formula & space group & system & functional & remark & result \\
\hline
HfAu5 & C2/m & - & BEEF-vdW & doubtful: it includes the strain energy of another functional's geometry & formation energy -0.23 eV per atom \\
Ag2TeO3 & P21/c & (001) facet, 7.2 Å film & r²SCAN & - & calculated smallest direct gap 2.312 eV \\
NbNiCuAl & I-4m2 & - & r²SCAN & - & bulk modulus 183 GPa \\
Ti5Pt4NiGe5 & Cm & V_Ti[0] (site 3 of 5), 45-atom cell, from the pure elements & r2SCAN+rVV10 & - & formation energy 4.59 eV \\
Lu2S2Te & Immm & (010) surface, 13.1 Å film & SG4 & - & ionization energy 5.33 eV \\
KNaCu2Te2 & P-3m1 & - & r2SCAN+SOC & - & calculated smallest direct gap 0.968 eV \\
NaBe4As3 & R-3m & V_Na[0], 32-atom cell & r²SCAN & - & calculated widest gap near the Fermi level 0.778 eV; calculated gap between filled and empty levels 0.000 eV \\
SrTe & P63/mmc & - & PBEsol & - & volume 36.6 Å³ per atom \\
Ti3VN4 & Cmmm & - & HSE06 & - & density of states within about 0.4 eV of the Fermi level 0.346 states/eV per atom \\
LaScI2Br2 & Pm & - & vdW-DF-C09 & - & density of states within about 0.4 eV of the Fermi level 0.680 states/eV per atom; energy of mixing from ScIBr and LaIBr in the P21/m structure 22.12 meV/atom \\
Ca3Ag3AsSb2 & P-62m & (10-10) facet, 19.0 Å film & HSEsol & doubtful: it includes the strain energy of another functional's geometry & surface energy 0.90 J/m² \\
CaIrO3-type MgSiO3 & - & Ti_Mg, 1 in 10 & HSE06 & doubtful: two programs disagree under PBEsol & largest spin moment on one atom 1.422 μB \\
KSb & P21/c & Rb substituting for K (next to 2 K and 7 Sb), 1 in 16 & PBEsol & - & substitution energy 0.03 eV \\
Pt3AuZn2 & P4/mmm & (110) facet, 10.1 Å film & TASK & - & work function 4.73 eV \\
Nb4Co5NiAl2 & Amm2 & - & optB88-vdW & doubtful: it includes the strain energy of another functional's geometry & energy of mixing from Nb2Co3Al and Nb2Ni3Al in the P63/mmc structure -2.149 meV/atom \\
Hf3Si & Pm-3n & Ge_Si, 25% Ge & HSE06 & - & density of states within about 0.4 eV of the Fermi level 0.824 states/eV per atom \\